Simulation summary

We ran r2SCAN+rVV10 on AuSiP(11-20) (space group R3m) (atoms: as cut) and found that its semilocal ionisation energy is 5.85 eV and its semilocal electron affinity is 4.80 eV.

We ran r2SCAN+rVV10 on HP3-silicon disulfide(110) (atoms: as cut) and found that its semilocal ionisation energy is 6.84 eV and its semilocal electron affinity is 3.52 eV.